one-shot HSE06 on r²SCAN+rVV10 orbitals and geometries gives a Pca2_1 HfO$_{2}$ (011) slab in vacuum (8 cation layers) (polar axis c, with 1 × (O²⁻ added on the positive face and O²⁻ taken off on the negative face) per 37 Å² cell) (remark: not checked against measurements; it may have no barrier to the lower form; only metastable; the k-mesh can miss a band edge) an ionisation energy of the positively polarised face of 7.68 eV, an ionization potential (IP) of the negative polar face of 6.00 eV, an electron affinity (positive polarization face) of 3.11 eV, an electron affinity of the negative polar surface of 1.43 eV and a calculated bandgap energy (counting any surface states) of 4.6 eV.
r²SCAN+rVV10 predicts that a Pca2_1 ZrO$_{2}$ (010) slab in vacuum (4 cation layers) (polar axis: c, adsorbates: none) (remark: not checked against measurements; the k-mesh can miss a band edge) has an ionisation energy I (mean of top and bottom faces) of 7.39 eV, a χ (mean of both faces) of 3.28 eV and a calculated bandgap energy (counting any surface states) of 4.1 eV.